DFT results

a Si dangling bond (backed by two Si and one O) with added H near the interface of Al2O3 on Si(001), 0.6 Å into the Si from interface 1, the upper (001) face of Si against Al2O3
functional: r2SCAN
remark: one site in one model; this method missed its lab check
Si-H bond length (charge state 0): 1.476 Å
harmonic Si-H stretch wavenumber (charge state 0): 2258 cm-1
anharmonic Si-H stretch wavenumber (charge state 0): 2193 cm-1
harmonic Si-D stretch wavenumber (charge state 0): 1624 cm-1
anharmonic Si-D stretch wavenumber (charge state 0): 1591 cm-1

gaseous Si2H5Cl, name: chlorodisilane
functional: ωB97X-D3(BJ)
Si-H bond length: 1.483 Å
Si-Si distance: 2.327 Å
Si-Cl bond length: 2.064 Å

SiO₂/Si(001) interface, Si dangling bond (backed by three Si, a model of the Pb1 centre) with added H near the interface, 0.7 Å into the Si from interface 2
functional: r2SCAN
remark: one site in one model; this method missed its lab check
Si-H bond length (charge state 0): 1.487 Å
harmonic Si-H stretch wavenumber (charge state 0): 2197 cm-1
anharmonic Si-H stretch wavenumber (charge state 0): 2131 cm-1
harmonic Si-D stretch wavenumber (charge state 0): 1581 cm-1
anharmonic Si-D stretch wavenumber (charge state 0): 1546 cm-1

Si dangling bond (backed by two C and one N) with added H near the interface of nitrided SiO2 on 4H-SiC(11-20), 0.7 Å into the 4H-SiC from interface 2
functional: r2SCAN
remark: one site in one model; this method missed its lab check
Si-H bond length (charge state 0): 1.474 Å
harmonic Si-H stretch wavenumber (charge state 0): 2272 cm-1
anharmonic Si-H stretch wavenumber (charge state 0): 2209 cm-1
harmonic Si-D stretch wavenumber (charge state 0): 1635 cm-1
anharmonic Si-D stretch wavenumber (charge state 0): 1602 cm-1